Simulation summary

oxygen-deficient Al-doped rutile TiO<sub>2</sub> (2 Ti-site Al and 1 O vacancy in 16 f.u.), lowest arrangement found, (110) film strained 50% of the way to the lattice of MoO2, space group Cm, the ideal rutile cell's axes a ≤ b, single domain at 0 K and fixed strain / LDA (remark: the same calculation in r2SCAN+rVV10 missed its lab check; the rutile cell can't hold a distortion that may lower it; for one orientation of the dopants; the cell is polar, so this may be a frozen ferroelectric's response; undoped rutile TiO2 comes out much too soft) / smallest eigenvalue of the static dielectric tensor: 53.8 / median eigenvalue of the static permittivity tensor ε<sub>s</sub>: 135 / maximum principal static relative permittivity: 209
perovskite SrTiO<sub>3</sub>:In,Ta (1 In_Ti + 1 Ta_Ti per 4 f.u.), minimum-energy configuration among those sampled, fully optimized, P1 symmetry, a ≤ b ≤ c in pseudocubic notation, monodomain, clamped-cell response at 0 K / r2SCAN+rVV10 with PBEsol's Born charges and ε∞ (remark: this method missed its lab check; the cell is polar, so this may be a frozen ferroelectric's response; omits the quantum motion that keeps real SrTiO3 non-polar) / smallest eigenvalue of the static dielectric tensor: 50.4 / median eigenvalue of the static permittivity tensor ε<sub>s</sub>: 72.9 / maximum principal static relative permittivity: 79.7
rutile TiO2 with 1 In for Ti and 1 Ta for Ti in 8 formula units, lowest arrangement found, stress-free, space group P1, the ideal rutile cell's axes a ≤ b, single domain at 0 K and fixed strain / GGA-PBEsol (remark: the same calculation in r2SCAN+rVV10 missed its lab check; functionals give different space groups; the cell is polar, so this may be a frozen ferroelectric's response; undoped rutile TiO2 comes out much too soft) / smallest eigenvalue of the static dielectric tensor: 110 / median eigenvalue of the static permittivity tensor ε<sub>s</sub>: 126 / maximum principal static relative permittivity: 253
RP-phase Sr<sub>2</sub>TiO<sub>4</sub> co-doped with 2 K at the Sr site and 2 Ta at the Ti site per 4 f.u., lowest arrangement found, stress-free, space group Cm, the ideal Ruddlesden-Popper cell's axes a ≤ b, single domain at 0 K and fixed strain / GGA-PBEsol (remark: the same calculation in r2SCAN+rVV10 missed its lab check; a very soft mode makes the permittivity uncertain along one axis; functionals disagree on whether it's polar; the cell is polar, so this may be a frozen ferroelectric's response; its symmetry isn't settled) / smallest eigenvalue of the static dielectric tensor: 14.5 / median eigenvalue of the static permittivity tensor ε<sub>s</sub>: 166 / maximum principal static relative permittivity: 445